First-principles data

LiHfPtTl [F-43m] by r2SCAN+rVV10 -> magnetic moment 0.00 μB/atom
Be2Al2O5 [Pna2_1], temperature: 300 by DFT (r2SCAN) -> r2SCAN-BTE phonon thermal conductivity at 300 K, maximised over all directions 27.04 W/(m·K), lattice contribution to the thermal conductivity at 300 K (directional average, single isotope per element, r2SCAN + BTE) 19.88 W/(m·K), τ_4ph⁻¹/τ_tot⁻¹ for heat-carrying modes (r2SCAN-BTE, T = 300 K) 3.0 %, phonon mean free path at 50% cumulative lattice thermal conductivity at 300 K (BTE, r2SCAN) 74.1 nm, phononic thermal conductivity κ_ph parallel to the crystallographic a axis at 300 K from the BTE at the r2SCAN level 14.66 W/(m·K), lattice thermal cond. κ_latt ∥ b (T = 300 K, r2SCAN, Boltzmann eq.) 17.64 W/(m·K)
wurtzite-derived ZnSiN2 by HISS -> band gap calculated with HISS 5.78 eV, computed excess of the smallest direct bandgap over the fundamental bandgap at the HISS level 0.31 eV
HgAlSbTe [Pmm2] by hybrid DFT (HSE06) -> computed bandgap energy 0.51 eV
Na4Ca4Mn8Sn3Sb5 [Pmm2], (001) surface by DFT (r2SCAN) -> surface energy 0.35 J m-2
Ti4FeSb2 [I4/mcm] by r2SCAN, for the best-conducting or the mean polarisation (remark: above a zero of ε1 at 0.54 eV that is too damped to count) -> E_pl of the lowest plasmon mode (best-conducting or average polarization) 17.57 eV
Mg3ZnO4 [Cm] by hybrid DFT (HSE06) -> computed bandgap energy 4.35 eV
HgTiSe2 [P-3m1], (0001) surface by r2SCAN+rVV10 -> surface energy 0.21 J m-2
CsCuZnTiS4 [P2] by HSEsol -> ΔH_f -1.14 eV/atom
DyHfHg2 [Fm-3m] by DFT (r2SCAN) -> ΔH_f -0.26 eV/atom
InAsS [P2_1/m] by r2SCAN+rVV10 -> mean atomic volume 21.7 Å³ per atom
Sn4GeSe5 [Pnma] by r2SCAN+rVV10 -> magnetic moment 0.00 μB/atom
YZnGe [P6_3/mmc] by DFT (r2SCAN) -> bulk modulus K 85 GPa
Ag2Cu4Ta2TeSe7 [Pm] by hybrid DFT (HSE06) -> computed minimum direct energy gap 2.18 eV
La2RuIrB2 [P2_1] by DFT (PBEsol) -> shear modulus of elasticity 24 GPa, Young's modulus E 66 GPa
CrRhF6 [R32] by r2SCAN+U -> magnetic moment 0.00 μB/atom